Crystal	Case	Method	Remark	Result
CH$_{2}$CCH* fragmentation step giving CH$_{2}$C* + CH* on an Pt(111) slab	-	r2SCAN+rVV10//rev-vdW-DF2	the same calculation in rev-vdW-DF2 missed its lab check; the barrier may be far too high, as the top wasn't joined to the reactant; no saddle, as the path falls straight to the products	top of the proposed energy profile, referenced to the adsorbed reactant 1.01 eV
the reaction TiCpCl3* → TiCl3* + (Cp)* on Al-terminated γ-TiAl(110) precovered with 3.7 CH3CH(CH2)CH3 per nm²	1.37 nm² cell	r2SCAN+rVV10//rev-vdW-DF2	the same calculation in rev-vdW-DF2 missed its lab check on clean surfaces' barriers; the surface itself rearranges; the layer rearranges into a higher form than its reference, and a lower one may exist; may include a further rebuilding of the surface; no saddle, and the path may rise further; the slab's lower magnetic state isn't used	top of the proposed energy profile, referenced to the adsorbed reactant 1.68 eV; energy of the highest point on the proposed path relative to the gas-phase reactant 1.13 eV
CF$_{2}$C(O)CC(CF)O(ads) → CC(O)CC(CF$_{2}$)O(ads) + F(ads) on Al/Cu-terminated η2-CuAl(001) in the b < c < a axis setting	-	rev-vdW-DF2	this method missed its lab check; no saddle, as the path falls straight to the products	top of the proposed energy profile, referenced to the adsorbed reactant 0.06 eV
the reaction cyclo[CH(SiCl3)CHCHCHCH]* → (Cp)* + SiCl3* on Sc/Si-terminated ScSi(010) (axes c < a < b)	-	optB88-vdW//rev-vdW-DF2	the same calculation in rev-vdW-DF2 missed its lab check; no saddle was found on the path	top of the proposed energy profile, referenced to the adsorbed reactant 0.00 eV; energy of the highest point on the proposed path relative to the gas-phase reactant -2.00 eV